First-principles data

compound, space group, method, elastic constant C44 [GPa], polycrystalline Poisson's ratio ν (Hill average), longitudinal wave speed cL in a polycrystal [km s⁻¹], transverse sound velocity vt of the polycrystalline aggregate [km s⁻¹], Debye temperature derived from elastic moduli [K]
Y3ScPt4, P4/mmm, PBEsol, 44.46, 0.351, 4.017, 1.924, 238.4